DFT results

## one-layer-thick CuInP2S6 sheet with a CuInP2S6-type crystal structure, in a form with the mobile ion in the middle plane, moved towards the phosphorus, on the polar form's lattice
r²SCAN+rVV10 results
remark: not checked against measurements
total energy minus that of the polar form: 252.57 meV per 10-atom cell